Calculated properties

PET-MAD-S 1.6 (machine-learned potential) predicts that Mg3SeTe2 [C2/m] has an energy of formation of -1.13 eV/atom.

r²SCAN gives Cd₃S₂SnTe₂ [P4/mmm] an energy of formation of -0.43 eV/atom.

PET-OMat-S (machine-learned potential) predicts that Al₄CoCu [P4/mmm] has an energy of formation of -0.22 eV/atom.

DFT-LDA predicts that Cl₆CoTi [R3] has an energy of formation of -1.37 eV/atom.

DFT-LDA predicts that ClCuInN [R3m] (remark: doubtful: it includes the strain energy of another functional's geometry) has an energy of formation of -0.07 eV/atom.

PBE+U predicts that CMnO₄Pb [Pnma] has an energy of formation of -1.86 eV/atom.

r²SCAN predicts that a two-dimensional structure of tantalum nickel sulfide has an energy of formation of -1.08 eV/atom.

PET-OMat-S (machine-learned potential) gives MoN₆W₅ [P-6m2] an energy of formation of -0.25 eV/atom.

PET-OMat-S (machine-learned potential) gives CGe₇ [P3m1] an energy of formation of 0.34 eV/atom.

GGA-PBE predicts that ordered CaZr₀.₅Ti₀.₅O₃ [R3m] (remark: doubtful: it includes the strain energy of another functional's geometry) has an energy of formation of -3.11 eV/atom.

DFT-LDA predicts that GeMgTe₃ [Pm] (remark: doubtful: it includes the strain energy of another functional's geometry) has an energy of formation of -0.24 eV/atom.

As measured, FeSe (P4/nmm) has a formation enthalpy of -75.3 kJ/mol (298 K). rev-vdW-DF2 gives iron monoselenide [P4/nmm] (remark: not the ground state; doubtful) an energy of formation of -0.28 eV/atom.

DFT-LDA gives Mn2FeNi3 [Cmmm] an energy of formation of 0.03 eV/atom.

GGA-PBE gives SSn₃Te₂ [I4/mmm] (remark: doubtful: it includes the strain energy of another functional's geometry) an energy of formation of -0.26 eV/atom.

GGA-PBE gives Mn₂O₄Y [R-3m] an energy of formation of -2.14 eV/atom.

GGA-PBE predicts that Ni3PdGeSi3 [Pm] (remark: doubtful: it includes the strain energy of another functional's geometry) has an energy of formation of -0.42 eV/atom.